DFT results

r²SCAN+rVV10 gives RbKHgZnAs2 (P3m1) a Rb 4p PDOS per atom integrated over occupied states of 6.0, a mean energy of the filled rubidium 4p states measured from the Fermi level of -12.28 eV, a K 3p PDOS per atom integrated over occupied states of 6.0, a mean energy of the filled potassium 3p states measured from the Fermi level of -14.86 eV, a Hg 5d PDOS per atom integrated over occupied states of 9.9 and a mean energy of the filled mercury 5d states measured from the Fermi level of -7.92 eV.

hybrid DFT (HSE06) predicts that Ti3Ru4Si (No. 166) has a calculated E_g (direct) of 0.48 eV, a calculated energy gap including spin-orbit interaction of 0.42 eV and a calculated minimum direct band gap with spin-orbit coupling of 0.42 eV.